DFT results

When TiO₂ in the rutile structure (epitaxial (101) film with 50% of the coherent strain on SnO₂, space group P1) is calculated with HSE06 on r²SCAN+rVV10 geometries (remark: not checked against measurements; its symmetry isn't settled), the calculated energy band gap is 3.45 eV. When tetragonal (P42/nmc) ZrO2 (clamped to the polar phase's (001) plane at 0% biaxial strain, in its own lowest orientation) is calculated with HSE06 on r²SCAN+rVV10 geometries (remark: not checked against measurements), the calculated energy band gap is 5.75 eV. We ran HSE06 on r²SCAN+rVV10 geometries on polar o-ZrO₂ with 6.25% of the cations replaced by Ce (film constrained in plane to the (111) net of the polar phase, biaxially strained by 0%, own lowest-energy orientation, alloy modeled by one Zr₃₀Ce₂O₆₄ SQS) (remark: not checked against measurements) and found that its calculated energy band gap (counting any defect levels) is 3.97 eV. When the 180° domain wall on (21-30) in wurtzite CuI (an IDB* with a kink every 2½ cells, whose step moves those kinks, at -3% biaxial strain across the polar axis) is calculated with HSE06 on r²SCAN+rVV10 geometries (remark: not checked against measurements; small changes of the gap are unreliable), the calculated energy band gap (of a single domain, on the supercell's k-mesh) is 2.61 eV, the calculated energy band gap (with the walls, on the supercell's k-mesh) is 2.54 eV, the ΔEv (relative to single domain) is -0.04 eV and the Ec − Ec(single domain) is -0.11 eV. We ran HSE06 on r²SCAN+rVV10 geometries on an SnS-type monolayer of GeSe (relaxed from a polar start) (remark: not checked against measurements) and found that its calculated energy band gap is 1.88 eV. When polar orthorhombic (Pca21) HfO2 with Lu on 6.25% of the cation sites and compensating vacancies on 1.56% of the O sites (stress-free, one quasi-random Hf30Lu2O63 cell, lowest unconstrained path found for polarization reversal in 32 formula units) is calculated with HSE06 on r²SCAN+rVV10 geometries, the calculated energy band gap (at the transition state) is 4.95 eV. We ran HSE06 on r²SCAN+rVV10 geometries on Ga,F-codoped polar orthorhombic ZrO₂ (Pca2₁) with Ga on 6.25% of cation sites and F on 3.12% of anion sites (zero stress, one Zr₃₀Ga₂O₆₂F₂ special quasirandom structure (SQS)) (remark: not checked against measurements) and found that its calculated energy band gap (counting any defect levels) is 5.58 eV. When wurtzite AlN with Li on 2.08% of the cation sites and Ti on 4.17% of the cation sites (stress-free, one quasi-random Al45Ti2LiN48 cell) is calculated with HSE06 (remark: this method missed its lab check), the calculated energy band gap (counting any defect levels) is 3.79 eV. We ran DD-PBE0 on r²SCAN+rVV10 geometries on a (001) superlattice of anatase TiO2 and GeO2 (2 and 2 cation planes in turn, stress-free, space group P21/m) (remark: not checked against measurements) and found that its calculated energy band gap is 3.93 eV. When the layered hexagonal polymorph of GaN with its layers kept planar (coherent with the wurtzite (0001) plane under -2% biaxial strain) is calculated with HSE06 on r²SCAN+rVV10 geometries (remark: this method missed its lab check), the calculated energy band gap is 3.77 eV. We ran LDA on monoclinic (P21/c) Hf0.5Zr0.5O2 with Ti on 6.25% of the cation sites (stress-free, one quasi-random Hf15Zr15Ti2O64 cell) (remark: not checked against measurements) and found that its calculated energy band gap (counting any defect levels) is 3.01 eV. When layered hexagonal GaN co-doped with 16.7 cat% Zn and 8.33 cat% Nb, held flat (zero stress, one Ga₃₆Zn₈Nb₄N₄₈ special quasirandom structure (SQS)) is calculated with HSE06 on r²SCAN+rVV10 geometries (remark: this method missed its lab check), the calculated energy band gap (counting any defect levels) is 1.93 eV. When t-Hf₀.₅Zr₀.₅O₂:Fe (P42/nmc) with 12.5% Fe on the cation sublattice and 3.12% charge-compensating V_O on the O sublattice (zero stress, one Hf₁₄Zr₁₄Fe₄O₆₂ special quasirandom structure (SQS)) is calculated with HSE06 on r²SCAN+rVV10 geometries (remark: not checked against measurements; the tetragonal cell is distorted, and is tetragonal only on average), the calculated energy band gap (counting any defect levels) is 3.62 eV. When LaScO₃ with the perovskite structure ((001) film, 0% biaxial epitaxial strain, Pnma) is calculated with DD-PBE0 on r²SCAN+rVV10 geometries (remark: not checked against measurements), the calculated energy band gap is 6.07 eV. When B-substituted polar orthorhombic ZrO₂ with B on 6.25% of cation sites and 1.56% of the O sites vacant to compensate it (zero stress, one Zr₃₀B₂O₆₃ SQS supercell, coherent switching path through the t-phase) is calculated with HSE06 on r²SCAN+rVV10 geometries (remark: the band's highest image may be no saddle; the tetragonal structure is distorted), the calculated energy band gap (at the transition state) is 5.56 eV. When La-substituted polar orthorhombic Hf₀.₅Zr₀.₅O₂ with La on 6.25% of cation sites and 1.56% of the O sites vacant to compensate it ((111)-oriented film at +1% biaxial strain, single Hf₁₅Zr₁₅La₂O₆₃ special quasirandom structure, lowest unconstrained polarization-switching path found for 32 formula units) is calculated with HSE06 on r²SCAN+rVV10 geometries, the calculated energy band gap (at the transition state) is 5.29 eV. When monoclinic (P21/c) HfO2 with Y on 12.5% of the cation sites and compensating vacancies on 3.12% of the O sites, with the dopants filling adjacent cation planes in turn, normal to the polar phase's a axis (Hf₂₈Y₄O₆₂ periodic cell, no epitaxial constraint, relaxed lattice) is calculated with HSE06 (remark: not checked against measurements), the calculated energy band gap (counting any defect levels) is 5.32 eV. We ran r²SCAN on held-flat layered hexagonal Al₀.₆₇Sc₀.₃₃N with 6.25% O substituting on the anion sublattice and 2.08% charge-compensating vacancies on the cation sublattice (zero stress, one Al₃₁Sc₁₆N₄₅O₃ special quasirandom structure (SQS)) (remark: the same calculation in HSE06 missed its lab check) and found that its calculated energy band gap (counting any defect levels) is 2.09 eV. When Ga,Sc-codoped polar orthorhombic (Pca2_1) ZrO₂ with Ga on 3.12% and Sc on 3.12% of the cation sites and compensating vacancies on 1.56% of the O sites (0 GPa, one Zr₃₀GaScO₆₃ quasirandom supercell, lowest of the unconstrained ferroelectric switching paths found, 32 formula units) is calculated with HSE06 on r²SCAN+rVV10 geometries, the calculated energy band gap (at the transition state) is 5.24 eV. We ran HSE06 on r²SCAN+rVV10 geometries on Mg-substituted polar orthorhombic ZrO₂ with Mg on 3.12% of cation sites and 1.56% of the O sites vacant to compensate it (film constrained in plane to the (001) net of the polar phase, biaxially strained by +1%, own lowest-energy orientation, alloy modeled by one Zr₃₁MgO₆₃ SQS) (remark: not checked against measurements) and found that its calculated energy band gap (counting any defect levels) is 5.16 eV. We ran HSE06 on (Ga, V) co-doped monoclinic Hf₀.₅Zr₀.₅O₂ (P21/c) with 9.38% Ga and 9.38% V on the cation sites (zero stress, one Hf₁₃Zr₁₃Ga₃V₃O₆₄ special quasirandom structure (SQS)) (remark: not checked against measurements) and found that its calculated energy band gap (counting any defect levels) is 3.69 eV. When zinc blende GaN doped with 25% La on the cation sites (zero stress, one Ga₃₆La₁₂N₄₈ special quasirandom structure (SQS)) is calculated with r²SCAN (remark: the same calculation in HSE06 missed its lab check), the calculated energy band gap (counting any defect levels) is 1.45 eV. When titanium-doped Hf₀.₅Zr₀.₅O₂, monoclinic P21/c polymorph, 37.5% cation-site doping (zero stress, one Ti₁₂Hf₁₀Zr₁₀O₆₄ special quasirandom structure (SQS)) is calculated with HSE06 (remark: not checked against measurements), the calculated energy band gap (counting any defect levels) is 4.49 eV. We ran HSE06 on r²SCAN+rVV10 geometries on wurtzite Al₀.₇₅Sc₀.₂₅N with 18.8% Be on the cation sublattice compensated by V_N on 6.25% of N sites (zero pressure, single Al₂₇Sc₁₂Be₉N₄₅ SQS realization, uniform (no nucleation or domain walls) switching through the layered hexagonal structure) and found that its calculated energy band gap (at the transition state) is 2.65 eV. When TiO₂ (structure type α-PbO₂) with Si-for-Ti substitution at a level of 3 Si per 8 f.u. (SG P1, 1 SQS cell, unstressed) is calculated with HSE06 on r²SCAN+rVV10 geometries (remark: not checked against measurements; the α-PbO2-type cell's phonons weren't tested), the calculated energy band gap is 3.97 eV. We ran HSE06 on r²SCAN+rVV10 geometries on the 180-degree domain wall lying in the (100) plane of tetragonal PbTiO₃ (at +1% biaxial strain perpendicular to the polar axis) (remark: not checked against measurements) and found that its calculated energy band gap (of a single domain, on the supercell's k-mesh) is 2.90 eV, its calculated energy band gap (with the walls, on the supercell's k-mesh) is 2.98 eV, its ΔEv (relative to single domain) is -0.05 eV and its Ec − Ec(single domain) is 0.03 eV. When zinc blende Ga0.75Sc0.25N with Y on 2.08% of the cation sites (stress-free, one quasi-random Ga35Sc12YN48 cell) is calculated with HSE06 on r²SCAN+rVV10 geometries (remark: this method missed its lab check), the calculated energy band gap (counting any defect levels) is 3.55 eV. When non-polar orthorhombic (Pbcn) HfO2 with Si on 6.25% of the cation sites, with the dopants filling adjacent cation planes in turn, normal to the polar phase's b axis (Hf₃₀Si₂O₆₄ periodic cell, no epitaxial constraint, relaxed lattice) is calculated with r²SCAN+rVV10 (remark: not checked against measurements), the calculated energy band gap (counting any defect levels) is 4.96 eV. We ran HSE06 on r²SCAN+rVV10 geometries on Y-substituted polar orthorhombic Hf₀.₅Zr₀.₅O₂ with Y on 6.25% of cation sites and 1.56% of the O sites vacant to compensate it (unstressed, a single quasi-random Hf₁₅Zr₁₅Y₂O₆₃ supercell, uniform P reversal in which polar and spacer layers trade places) and found that its calculated energy band gap (at the transition state) is 5.21 eV. We ran HSE06 on r²SCAN+rVV10 geometries on Hf₀.₅Zr₀.₅O₂, tetragonal, S.G. P42/nmc, 6.25% of cation sites occupied by Ce (film constrained in plane to the (001) net of the polar phase, biaxially strained by 0%, own lowest-energy orientation, alloy modeled by one Hf₁₅Zr₁₅Ce₂O₆₄ SQS) (remark: not checked against measurements) and found that its calculated energy band gap (counting any defect levels) is 4.25 eV. We ran DD-PBE0 on r²SCAN+rVV10 geometries on the layered Ruddlesden-Popper perovskite Sr₄Ti₃O₁₀ ((001) film at +2% biaxial strain, space group Aea2) (remark: not checked against measurements) and found that its calculated energy band gap is 3.73 eV. When wurtzite AlN co-doped with Ca (12.5% of cation sites) and Zr (12.5% of cation sites) (zero pressure, single Al₃₆Ca₆Zr₆N₄₈ SQS realization, uniform (no nucleation or domain walls) switching through the layered hexagonal structure) is calculated with HSE06 on r²SCAN+rVV10 geometries, the calculated energy band gap (at the transition state) is 2.33 eV.